## hexagonal AuHf4GeC2 in P-6m2, #187, (0001) in-plane biaxial strain of +3%
PET-OMat-S (machine-learned potential) results
E_strain: 22.87 meV atom⁻¹
mean biaxial stress (tension positive): 7.263 GPa

## BaSrAl4S8 in C222, -1% biaxial strain in the (100) plane
DFT (r2SCAN) results
E_strain: 1.262 meV atom⁻¹
mean biaxial stress (tension positive): -0.774 GPa

## orthorhombic Mo5Ta3 in Imm2, #44, (100) in-plane biaxial strain of +2%, no out-of-plane cell relaxation
EAM (force field) results
E_strain: 20.92 meV atom⁻¹
mean biaxial stress (tension positive): 9.723 GPa

## NbMo3Se6Te2 in P3m1, -1.6% biaxial strain in the (0001) plane
rev-vdW-DF2 results
E_strain: 6.981 meV atom⁻¹
mean biaxial stress (tension positive): -3.156 GPa

## γ-Li3PO4, (010) in-plane biaxial strain of +3%
PET-OMAD-S (machine-learned potential) results
E_strain: 6.073 meV atom⁻¹
mean biaxial stress (tension positive): 3.288 GPa

## β-W, uniaxial strain ε = -1% along [111]
GFN1-xTB (tight binding) results
E_strain: 0.453 meV atom⁻¹
axial stress under uniaxial loading (tensile positive): -0.789 GPa

## monoclinic In6S7 in P2_1/m, #11, (001) in-plane biaxial strain of -0.75%
DFT-PBEsol results
E_strain: 0.721 meV atom⁻¹
mean biaxial stress (tension positive): -0.651 GPa

## hexagonal Au2Nb in P6/mmm, #191, (0001) in-plane biaxial strain of +3%
DFT-PBEsol results
E_strain: 39.52 meV atom⁻¹
mean biaxial stress (tension positive): 11.96 GPa

## tetragonal Nb3Si2 in P4/mbm, #127, (100) in-plane biaxial strain of +1.6%, no out-of-plane cell relaxation
MACE-MPA-0 (machine-learned potential) results
E_strain: 11.35 meV atom⁻¹
mean biaxial stress (tension positive): 6.820 GPa

## tetragonal Ni2TaZrGe4 in P4mm, #99, [001], [100] shear strain component = +3.6%
PET-OMat-S (machine-learned potential) results
E_strain: 5.641 meV atom⁻¹
stress in shear: 3.237 GPa

## tetragonal InPd5Zr4 in P4/mmm, #123, uniaxial strain ε = +2% along [110]
MACE-MPA-0 (machine-learned potential) results
E_strain: 1.584 meV atom⁻¹
axial stress under uniaxial loading (tensile positive): 1.362 GPa

## hexagonal AgHF2 in P6_3/mmc, #194, (0001) in-plane biaxial strain of +1.6%
DFT-PBEsol results
E_strain: 0.183 meV atom⁻¹
mean biaxial stress (tension positive): 0.362 GPa

## monoclinic Sn2AuNi3Sb in Cm, #8, (001) in-plane biaxial strain of +3%, no out-of-plane cell relaxation
MACE-MPA-0 (machine-learned potential) results
E_strain: 18.23 meV atom⁻¹
mean biaxial stress (tension positive): 5.044 GPa

## Mg2PbCl6 in P-31m, -1.5% biaxial strain in the (0001) plane
PET-OMAD-S (machine-learned potential) results
E_strain: 2.006 meV atom⁻¹
mean biaxial stress (tension positive): -0.870 GPa

## tetragonal ordered ZrNbTa2Si0.5Ge1.5 in I4mm, #107, uniaxial strain ε = +1.6% along [001]
PET-OMAD-S (machine-learned potential) results
E_strain: 3.771 meV atom⁻¹
axial stress under uniaxial loading (tensile positive): 4.380 GPa

## hexagonal SiO2 in P6_222, #180, uniaxial strain ε = -2.4% along [0001]
DFT-PBEsol results
E_strain: 2.434 meV atom⁻¹
axial stress under uniaxial loading (tensile positive): -2.229 GPa

## orthorhombic Au4Ti in Pnma, #62, (001) in-plane biaxial strain of +1.5%, no out-of-plane cell relaxation
EAM (force field) results
E_strain: 7.578 meV atom⁻¹
mean biaxial stress (tension positive): 4.469 GPa

## tetragonal IrLaAs in I4_1md, #109, uniaxial strain ε = -1.5% along [100]
MACE-MPA-0 (machine-learned potential) results
E_strain: 1.114 meV atom⁻¹
axial stress under uniaxial loading (tensile positive): -1.075 GPa

## chalcopyrite SnZnAs2, (001) in-plane biaxial strain of +1.5%
N12 results
E_strain: 2.832 meV atom⁻¹
mean biaxial stress (tension positive): 1.279 GPa

## rhombohedral InSe, (10-10) in-plane biaxial strain of +1.2%
MACE-MPA-0+D3(BJ) (machine-learned potential) results
E_strain: 1.340 meV atom⁻¹
mean biaxial stress (tension positive): 0.578 GPa

## tetragonal Ni2Pt5 in I4/mmm, #139, uniaxial strain ε = +1.5% along [110]
MACE-MPA-0 (machine-learned potential) results
E_strain: 1.421 meV atom⁻¹
axial stress under uniaxial loading (tensile positive): 2.126 GPa

## trigonal Mg2HgS2Te in P3m1, #156, uniaxial strain ε = +0.5% along [0001]
DFT (r2SCAN) results
E_strain: 0.141 meV atom⁻¹
axial stress under uniaxial loading (tensile positive): 0.316 GPa

## rhombohedral GaAgMgBa in R3m, #160, uniaxial [0001] strain of +3.6%, laterally clamped
N12 results
remark: doubtful
E_strain: 4.946 meV atom⁻¹

## Sr2Sc2O5 in P4/mmm, -0.75% biaxial strain in the (100) plane
MACE-MPA-0+D3(BJ) (machine-learned potential) results
E_strain: 0.371 meV atom⁻¹
mean biaxial stress (tension positive): -0.602 GPa